Task: estimate the optB88-vdW//rev-vdW-DF2 result for CHC adsorbed on Ni-terminated δ-Ni2Si(100) (axes b < a < c) (1.05 nm² surface supercell) (remark: not checked against measurements; the surface itself rearranges; at best metastable in rev-vdW-DF2).
Answer: mean formation energy per adsorbate (11.5 per nm², against CH4(g) and H2(g)) 4.11 eV

Q: What does transition-state theory on rev-vdW-DF2//r2SCAN+rVV10 give for the reaction H2(g) + Cl* → H* + HCl(g) (exchange with a surface group; the two bonds swap partners) at a surface Ge atom on Cl/Ge(110) (surface cell area 1.36 nm²) (remark: not checked against measurements; a higher saddle may lie on the way; includes the strain of a crowded layer)?
A: The log10 of the rate of crossing the barrier in s⁻¹ (from the gas at 1 Torr, per free site, 300 °C) is -9.0, the log10 of the rate of crossing the barrier in s⁻¹ (from the gas at 1 Torr, per free site, 400 °C) is -7.0 and the log10 of the rate of crossing the barrier in s⁻¹ (from the gas at 1 Torr, per free site, 500 °C) is -5.6.

Task: estimate the PBEsol on HSE06 geometries result for a H interstitial defect complexed with a Fe interstitial defect (H_{i}–Fe_{i}) in silicon (charge 0, spin 3/2, about Cs symmetry, nucleus: Si with 4 Si at 2.36 to 2.39 Å and 1 Fe at 2.88 Å, 2.88 Å from the atom with the most spin, mean of 2 alike) (remark: the isotropic part lacks core polarization).
Answer: isotropic ²⁹Si hyperfine coupling a -9.54 MHz and axial ²⁹Si hyperfine coupling b (A∥ = a + 2b) -0.74 MHz

Q: What does binary-encounter-Bethe (BEB) theory on Hartree-Fock orbitals with an ωB97M-V threshold give for gaseous ZrCpCl (name: chloro(cyclopentadienyl)zirconium) (remark: not checked against measurements; Hartree-Fock's electronic state may differ from DFT's)?
A: The total electron-impact ionization cross section at 8 eV is 0.450 Å², the total electron-impact ionization cross section at 10 eV is 1.15 Å², the total electron-impact ionization cross section at 12 eV is 2.36 Å², the total electron-impact ionization cross section at 15 eV is 4.71 Å², the total electron-impact ionization cross section at 20 eV is 8.71 Å² and the total electron-impact ionization cross section at 30 eV is 14.0 Å².